Calculated properties

Crystal & Case & Theory & Remark & Result \\
\hline
aqueous hydrolysis of the Si-O bond of the silicon cluster model SiH$_2$(SiH$_3$)-OH & extra explicit H2O: 3, medium: pure water, mechanism: associative & r²SCAN-D4/SMD//B3LYP-D4 & this method missed its lab check & Gibbs energy barrier at 25 °C (largest rise from the reactants or any minimum reached first) 81.9 kJ/mol; log10 of the Eyring rate per bond in s⁻¹ (25 °C, in pure water) -1.6 \\
the aqueous cleavage of the Si-O bond of SiF3-OSi(OH)3 (a cluster model of SiO2) by F⁻ & no further explicit waters, etchant at 1 mol/L, associative path & DLPNO-CCSD(T)/CBS//B3LYP-D4 plus ωB97M-V/SMD solvation & this method missed its lab check; rough, as its top isn't a saddle; with so few waters the barrier may be far off & Gibbs energy barrier at 25 °C (largest rise from the reactants or any minimum reached first) 137.2 kJ/mol; log10 of the Eyring rate per bond in s⁻¹ (25 °C, 1 mol/L of etchant) -11.2 \\
Si-H oxidation of SiH(OH)$_2$-H by HO$_2$⁻(aq) & 1 M etchant, +3 explicit H2O, multi-step oxidation & DLPNO-CCSD(T)/CBS//B3LYP-D4 plus ωB97M-V/SMD solvation & this method missed its lab check & Gibbs energy barrier at 25 °C (largest rise from the reactants or any minimum reached first) 51.4 kJ/mol; log10 of the Eyring rate per bond in s⁻¹ (25 °C, 1 mol/L of etchant) 3.8 \\
Si–Ge bond cleavage in Si(GeH$_3$)(OH)$_2$-GeH$_3$ (a cluster model of SiGe) by HF in aqueous solution & no further explicit waters, etchant at 1 mol/L, an alternative to the lowest path found, dissociative path & DLPNO-CCSD(T)/CBS//B3LYP-D4 plus ωB97M-V/SMD solvation & this method missed its lab check; ωB97M-V's barriers for Ge and SiGe are far above those from measured etch rates & Gibbs energy barrier at 25 °C (largest rise from the reactants or any minimum reached first) 182.5 kJ/mol \\
the aqueous cleavage of the Ga-O bond of Ga(OH)2(H2O)-OZn(OH)(H2O)2 (a cluster model of an oxide of In, Ga, Zn or Sn, such as IGZO or ITO) by OH⁻ & 3 further explicit waters, etchant at 1 mol/L, hydrolysis & PBE0-D3(BJ)/SMD//B3LYP-D4 & this method missed its lab check; the metal has fewer neighbors than in many solids, so may react far more easily than its film; the metal may hold too few waters; ωB97M-V's barriers on metals are below measured ones; forms with a further bridge, which can be much lower, were left out & Gibbs energy barrier at 25 °C (largest rise from the reactants or any minimum reached first) 30.4 kJ/mol; log10 of the Eyring rate per bond in s⁻¹ (25 °C, 1 mol/L of etchant) 7.5 \\
Si(NH$_2$)$_3$-NH$_2$ + H$_3$O⁺ acid hydrolysis reaction in water (Si–N cleavage, silicon nitride cluster model) & with 4 extra explicit water molecules and 1 M etchant, via an associative route & ωB97M-V/C-PCM//B3LYP-D4 & this method missed its lab check; ωB97M-V's Si-N barriers are far below those from measured etch rates & Gibbs energy barrier at 25 °C (largest rise from the reactants or any minimum reached first) 36.4 kJ/mol; log10 of the Eyring rate per bond in s⁻¹ (25 °C, 1 mol/L of etchant) 6.4 \\
the aqueous cleavage of the Si-N bond of SiF2-NH in the ring SiF2NH(SiH2NH) (a cluster model of silicon nitride) by water (helped by H3PO4) & 3 further explicit waters, etchant at 1 mol/L, associative path & LC-ωPBE-D3(BJ)/SMD//B3LYP-D4 & this method missed its lab check; another path, with a much lower barrier, may be taken instead; ωB97M-V's Si-N barriers are far below those from measured etch rates & Gibbs energy barrier at 25 °C (largest rise from the reactants or any minimum reached first) 48.0 kJ/mol; log10 of the Eyring rate per bond in s⁻¹ (25 °C, 1 mol/L of etchant) 4.4 \\
the aqueous oxidation of the Si-Si bond of Si(OH)3-SiH2CH3 (a cluster model of carbon-doped silicon) by H2O2 & 3 further explicit waters, etchant at 1 mol/L, multistep oxidation & LC-ωPBE-D3(BJ)/SMD//B3LYP-D4 & this method missed its lab check & Gibbs energy barrier at 25 °C (largest rise from the reactants or any minimum reached first) 126.5 kJ/mol; log10 of the Eyring rate per bond in s⁻¹ (25 °C, 1 mol/L of etchant) -9.4 \\
aqueous reaction in which H$_2$SO$_5$ oxidizes the silicon–silicon bond of SiH$_2$-Si on an edge of the hydrogen-capped ten-silicon cage representing the silicon (100) face & 3 extra explicit H2O, preassociated etchant at 1 mol/L, concerted oxidation & ωB97M-V/SMD//B3LYP-D4 & this method missed its lab check & Gibbs energy barrier at 25 °C (largest rise from the reactants or any minimum reached first) 142.8 kJ/mol; log10 of the Eyring rate per bond in s⁻¹ (25 °C, 1 mol/L of preassociated etchant) -12.2 \\
Ge-H cleavage, GeH$_2$(SiH$_3$)-H cluster for SiGe, OH⁻ with N(CH$_3$)$_4$⁺, aqueous & extra explicit H2O: 3, etchant: 1 mol/L, preassociated, pathway: direct, no adduct & ωB97M-V/C-PCM//B3LYP-D4 & this method missed its lab check; rough, as its top isn't a saddle; ωB97M-V's barriers for Ge and SiGe are far above those from measured etch rates & Gibbs energy barrier at 25 °C (largest rise from the reactants or any minimum reached first) 126.3 kJ/mol; log10 of the Eyring rate per bond in s⁻¹ (25 °C, 1 mol/L of preassociated etchant) -9.3 \\
aqueous hydrolysis, with H$_3$PO$_4$ assisting, of the Si-O bond joining Si(OH)$_3$ and OSi(CH$_3$)$_3$ in a silylated-oxide or low-k-film cluster model & with 3 extra explicit water molecules and 1 M etchant, via an associative route & PBE0-D3(BJ)/SMD//B3LYP-D4 & this method missed its lab check & Gibbs energy barrier at 25 °C (largest rise from the reactants or any minimum reached first) 81.7 kJ/mol; log10 of the Eyring rate per bond in s⁻¹ (25 °C, 1 mol/L of etchant) -1.5 \\
the aqueous cleavage of the Si-O bond of Si(OSiH3)(OH)2-OSiH3 (a cluster model of SiO2) by F⁻ & no further explicit waters, etchant at 1 mol/L, associative path & PBE0-D3(BJ)/SMD//B3LYP-D4 & this method missed its lab check; with so few waters the barrier may be far off & Gibbs energy barrier at 25 °C (largest rise from the reactants or any minimum reached first) 41.0 kJ/mol; log10 of the Eyring rate per bond in s⁻¹ (25 °C, 1 mol/L of etchant) 5.6 \\
oxidation of the Si-Si bond in the silicon cluster model Si(SiH$_3$)$_3$-SiH$_3$ by aqueous H$_2$O$_2$/NH$_3$ & stepwise oxidation mechanism, with 3 additional explicit waters, etchant as a preformed complex at 1 M & LC-ωPBE-D3(BJ)/SMD//B3LYP-D4 & this method missed its lab check & Gibbs energy barrier at 25 °C (largest rise from the reactants or any minimum reached first) 98.8 kJ/mol; log10 of the Eyring rate per bond in s⁻¹ (25 °C, 1 mol/L of preassociated etchant) -4.5 \\
the aqueous cleavage of the Ge-O bond of Ge(OGeH3)2(OH)-OGeH3 (a cluster model of GeO2) by F⁻ & 3 further explicit waters, etchant at 1 mol/L, associative path & r²SCAN-D4/SMD//B3LYP-D4 & this method missed its lab check & Gibbs energy barrier at 25 °C (largest rise from the reactants or any minimum reached first) 62.7 kJ/mol; log10 of the Eyring rate per bond in s⁻¹ (25 °C, 1 mol/L of etchant) 1.8 \\
the aqueous cleavage of the Ge-H bond of GeH(SiH3)2-H (a cluster model of SiGe) by F⁻ with NH4⁺ & 3 further explicit waters, etchant at 1 mol/L, its parts already together, direct path with no adduct & LC-ωPBE-D3(BJ)/SMD//B3LYP-D4 & this method missed its lab check; ωB97M-V's barriers for Ge and SiGe are far above those from measured etch rates & Gibbs energy barrier at 25 °C (largest rise from the reactants or any minimum reached first) 154.7 kJ/mol; log10 of the Eyring rate per bond in s⁻¹ (25 °C, 1 mol/L of preassociated etchant) -14.3 \\
Si-C bond cleavage of the SiF$_3$-C$_2$H$_5$ cluster by the HF$_2$⁻ anion in aqueous solution (pristine or plasma-exposed low-k film model) & with 3 extra explicit water molecules and 1 M etchant, via an associative route other than the lowest route identified & LC-ωPBE-D3(BJ)/SMD//B3LYP-D4 & this method missed its lab check & Gibbs energy barrier at 25 °C (largest rise from the reactants or any minimum reached first) 126.5 kJ/mol \\